Computed values

## gas-phase reaction GeMe3(OEt) → GeMe3 + OEt
r2SCAN-D4//PBE0-D3(BJ) results
remark: not checked against measurements
bond dissociation enthalpy at 298 K: 364.3 kJ/mol

## adsorbed N(CH₃)₂ on Cu(111)
r2SCAN+rVV10//rev-vdW-DF2 results
remark: the same calculation in rev-vdW-DF2 missed its lab check
formation energy (against CH4(g), NH3(g) and H2(g)): 1.95 eV

## amorphous In-Ga-Zn-O (In:Ga:Zn = 5:1:6), H atom (neighbours Zn at 1.68 Å (which has 4 O), Zn at 1.99 Å (4 O); nearest O at 2.35 and 2.55 Å) at interstitial H (charge 0; as H on metal; nearest metals Zn at 1.7 Å, Zn at 2.0 Å, Zn at 2.5 Å, In at 2.6 Å and Zn at 3.0 Å)
r²SCAN results
remark: a learned potential made the glass; the structure isn't a minimum in HSE06; this form is never the stable one in HSE06
net s spin on the atom (in its PAW sphere): 0.159 electrons

## ferroelectric orthorhombic (Pca2_1) Hf₀.₅Zr₀.₅O₂ (001) film sandwiched between short-circuited NiO₂-terminated LaNiO₃(001) electrodes, 8 cation planes thick, ordered alloy, cubic perovskite LaNiO3 strained to fit the film, abrupt single-domain model, polarization counted from cubic fluorite, planes counted from the interface that the polarization points away from
r2SCAN+rVV10 results
remark: not checked against measurements; the electrode is strained by up to 6.2%; an electrode reconstructed
density of states at the Fermi level in cation plane 7: 0.0022 per eV per cation
density of states at the Fermi level in cation plane 8: 0.016 per eV per cation

## hydroxylated bixbyite In₂O₃(111) (3.4 bridging OH nm⁻²) after exchange of 0.6 OH nm⁻² for Br, 1.78 nm² cell
HSE06//r2SCAN+rVV10 results
shift of the vacuum level from the unmodified surface (against the potential deep in the slab): 0.38 eV

## gaseous OsO2Cl⁻, singlet, anion of: chlorodioxoosmium
ωB97X-D3(BJ) results
harmonic wavenumber (mode 1 of 6 in ascending order): 159 cm-1
harmonic wavenumber (mode 2 of 6 in ascending order): 217 cm-1
harmonic wavenumber (mode 3 of 6 in ascending order): 269 cm-1
harmonic wavenumber (mode 4 of 6 in ascending order): 376 cm-1
harmonic wavenumber (mode 5 of 6 in ascending order): 945 cm-1
harmonic wavenumber (mode 6 of 6 in ascending order): 1045 cm-1

## reaction CH* → C* + H* on Si-terminated tetragonal WSi2(112)
RPBE//rev-vdW-DF2 results
remark: the surface itself rearranges
activation barrier from the adsorbed reactant: 1.91 eV

## a-HfO₂ functionalized with OH at 6.7 groups/nm², surface O atom (bonded to 2 Hf; accepting an H bond from N; 1.4 Å below the adsorbate-free surface's top heavy atom) beside reacted Sn(NMe2)4 (turned into C8H25N4Sn (with H from the slab, on Hf and O)), coverage 0.84 per nm²
r2SCAN ΔSCF on r2SCAN+rVV10 geometries results
remark: its lab check passed, but had no case like this; one small patch, and a learned potential made the glass; other products may be lower
core-level O 1s binding energy (from the vacuum level of the adsorbate-free surface, calibrated to one measured line): 534.20 eV
core-level O 1s binding-energy shift (relative to the substrate's own line): -0.15 eV
initial-state part of the O 1s shift (relative to the substrate's own line): -0.19 eV
final-state (screening) part of the O 1s shift (relative to the substrate's own line): 0.04 eV

## hydroxylated anatase TiO₂ (001) facet with 4.7 singly coordinated OH groups per nm², C atom (in C4H12N, which has no bond to the surface; bonded to 3 H and C) of reacted BuNH2 (turned into C4H12N (with H from the slab, with no bond to the surface)), coverage 0.78 per nm²
r2SCAN on r2SCAN+rVV10 geometries results
remark: the real surface's full reconstruction is left out; other products may be lower
Bader charge of C (ground state): 0.02 e
Bader charge of C (with the core hole, counting its charge): -1.08 e
adsorbate's gain of Bader electrons with the core hole (which overstates the charge transfer): 0.04

## bare Ru(0001), reaction CoCp(CO)2 → CoCp(CO)2* (between the inhibitors; CoCp(CO)2 = dicarbonyl(cyclopentadienyl)cobalt) at a full inhibitor layer of (dimethylamino)trimethylsilane (bound by SiMe3(NMe2) → SiC5H14N* + ½ H2; 1.9 per nm²), 1.57 nm² cell
optB88-vdW//r2SCAN+rVV10 results
remark: not checked against measurements; the inhibitors move aside, over an unknown barrier; the top may be a constrained point on the way into the layer
transition-state energy (relative to the separated reactants): 0.46 eV
activation barrier (from the adsorbed state): 0.96 eV

## the reaction CH3N(CH3)CH2CHN(CH)CH3* → CH3N(CH3)CH2CHN(C)CH3* + H* on Al/Co-terminated CoAl(110)
r2SCAN+rVV10//rev-vdW-DF2 results
remark: not checked against measurements; the slab's lower magnetic state isn't used
reaction energy (each species adsorbed separately): -0.53 eV

## amorphous In-Zn mixed oxide with a molar In-to-Zn ratio of 1:5, O atom (bonded to 1 In and 3 Zn at 1.97 to 2.06 Å), defect-free, quenched sample 1
r2SCAN with semicore states results
remark: such values missed their lab check; a learned potential made the glass; the sign means little, as η is near 1
quadrupole coupling C_Q of ¹⁷O: -2.25 MHz

## zinc-blende AlP, cobalt on the aluminum site, charge -1, 3 unpaired electrons
HSE results
distance from Co to P (the 4 nearest P): 2.35 Å
stretching force constant between Co and P (the 4 nearest P): 5.3 eV/Å²

## gaseous SiCl4(AsH3)
PBE0-D3(BJ) results
Si-Cl distance (centre to ligand): 2.021 Å
Si-As distance (centre to ligand): 4.204 Å
intrinsic atomic orbital charge on the central Si: 1.13 e
Bader charge on the central Si: 2.96 e

## CoCl₂(10-14) surface, reaction Co* + 2 Cl* + 2 THF(g) → Co vacancy + CoCl2(THF)2(g) at a top Co atom (originally bonded to 5 Cl), 1.49 nm² cell
HSE06-D3(BJ)//r2SCAN+rVV10 results
remark: not checked against measurements
overall reaction energy per atom removed: 1.06 eV

## amorphous In-Ga mixed oxide with a molar In-to-Ga ratio of 2:1, O atom (neighbours Ga at 1.84 Å (which has 4 O), In at 2.13 Å (5 O), In at 2.28 Å (5 O), In at 2.29 Å (6 O); 2.7 Å from the defect) at an O vacancy holding one H (charge +1; as H on metal; the missing O was bonded to 2 In and 1 Ga; nearest metals In at 2.0 Å, In at 2.1 Å, Ga at 2.8 Å, In at 3.1 Å and Ga at 3.2 Å)
HSE06 on r2SCAN geometries results
remark: such values missed their lab check; a learned potential made the glass; includes a lasting rearrangement of the glass; the sign means little, as η is near 1
quadrupole coupling C_Q of ¹⁷O: 2.95 MHz
field-gradient asymmetry η: 0.86

## an O vacancy with added N near the interface of amorphous SiO2 on amorphous InGaZnO4 (model 2), 0.5 Å into the amorphous InGaZnO4 from interface 1
HISS results
remark: one site in one model; includes a wider rearrangement of the stack; not checked against measurements
binding energy (positive if bound) relative to a free N atom (charge +1 before and after): 2.69 eV
binding energy (positive if bound) relative to a free N atom (charge 0 before and after): 4.82 eV
binding energy (positive if bound) relative to a free N atom (Fermi level at the CBM of amorphous InGaZnO4): 5.84 eV

## Si2N2O (Cmc21), B on Si's site, charge +1, spin 1, about C1 symmetry, nucleus: Si with 1 O at 1.60 Å and 3 N at 1.70 to 1.82 Å, 1.82 Å from the atom with the most spin
DD-PBE0 on HSE06 geometries results
remark: the isotropic part lacks core polarization
isotropic ²⁹Si hyperfine coupling a: 14.0 MHz
axial ²⁹Si hyperfine coupling b (A∥ = a + 2b): 0.21 MHz

## gaseous Pb(OiPr)2
ωB97M-V//PBE0-D3(BJ) results
ground-state spin multiplicity: 1

## diamond cubic Si (Fd-3m), titanium on a lattice site, net spin 0 μB at charge 0 and 1 μB at charge -1
DD-r2SCAN results
remark: such values missed their lab check
vertical emission energy if radiative (electron capture at charge 0): 0.14 eV
vertical photoionization energy (electron release from charge -1): 0.20 eV
vertical emission energy if radiative (hole capture at charge -1): 0.95 eV
vertical photoionization energy (hole release from charge 0): 1.01 eV

## gas-phase reaction In(OH)2 → In(OH) + OH
PBE0-D3(BJ) results
In-O distance to the leaving ligand in the reactant: 2.004 Å
total Wiberg-Mayer bond order to the leaving ligand: 0.86
relaxed force constant of the bond that breaks: 255 N/m
Bader charge on the leaving ligand in the reactant: -0.59 e
electronic dissociation energy to unrelaxed fragments: 185 kJ/mol

## the reaction TiBr4* + H* → TiBr3* + HBr* on Si-terminated TiSi(210) (axes b < c < a)
rev-vdW-DF2 results
remark: the barrier may be too low, as DFT didn't follow the whole path
Ti-Br distance in the transition state (breaking bond): 3.33 Å
Br-H distance in the transition state (forming bond): 1.55 Å
magnitude of the transition state's imaginary frequency (rigid slab): 37 cm-1
net Bader charge on the adsorbate in the transition state: -0.37 e
zero-point correction to the forward barrier: -0.02 eV

## the reaction Si(CH3)2(CHCH2)* → Si(CH3)(CHCH2)* + CH3* on Al-terminated θ-CuAl2(001)
RPBE//rev-vdW-DF2 results
activation barrier from the adsorbed reactant: 1.03 eV

## a-Al₂O₃ functionalized with OH at 7.2 groups/nm², surface Al atom (bonded to 4 O, and to C of the adsorbate; 1.5 Å below the adsorbate-free surface's top heavy atom) beside intact adsorbed CH2, coverage 0.90 per nm²
r2SCAN+rVV10 results
remark: one small patch, and a learned potential made the glass; the surface is metastable, as it has a lower form; at best metastable, as a reacted form is lower; a bond of the surface opens
shortest bond length Al-O: 1.78 Å
longest bond length Al-O: 2.15 Å
bond length Al-C (to the adsorbate): 2.01 Å